Calculated properties

Crystal & Case & Functional & Displacement of Ge along the outward surface normal after 11.8 fs [Å] & Displacement of Ge along the outward surface normal after 23.8 fs [Å] & Displacement of Ge along the outward surface normal after 38.8 fs [Å] & Displacement of Ge along the outward surface normal after 56.8 fs [Å] & Displacement of Ge along the outward surface normal after 79.3 fs [Å] & Displacement of Ge along the outward surface normal after 104.8 fs [Å] \\
\hline
Si0.5Ge0.5(100)-(2×1):H, one H per dimer atom, with an F areal density of 4.9 nm⁻² replacing H & recoil ejection of Ge from the surface, kick along the outward normal to the Ge atom, which has 2 Ge-Si and 1 Ge-Ge bonds to the surface and lies 2.62 Å below the highest atom, 1.22 nm² cell at 0 K, one trajectory after a recoil of 7.486 eV & r²SCAN molecular dynamics & 0.52 & 1.00 & 1.52 & 2.02 & 2.52 & 3.00 \\